bixbyite In2O3, beryllium-for-indium substitution, C2-symmetric In site, charge +3, Be relaxed off the site, no free-carrier scattering, 1e20 defects/cm³
functional: PBEsol (partly with r2SCAN force constants) + T-matrix and Boltzmann transport
remark: the same calculation in r2SCAN missed its lab check on dopants that give free carriers; the defect's scattering is probably a little low
suppression of the phonon thermal conductivity at 300 K: 25 %
thermal resistivity increment ΔW (300 K): 26 m K/kW

4H-SiC [P63mc], silver-for-silicon substitution, 4H polytype, hexagonal (h) Si site, charge -1, 2 unpaired electrons, no free-carrier scattering, 1e20 defects/cm³, averaged over directions
functional: HSE06 (partly with r2SCAN force constants) + T-matrix and Boltzmann transport
remark: the same calculation in r2SCAN missed its lab check on dopants that give free carriers; the defect's scattering is probably a little low; leaves out scattering by the defect's spin or reorientation; may not be converged in the phonon mesh; rough, as its electronic state depends on the k-points; the force constants are rough
suppression of the phonon thermal conductivity at 300 K: 75 %
thermal resistivity increment ΔW (300 K): 6.3 m K/kW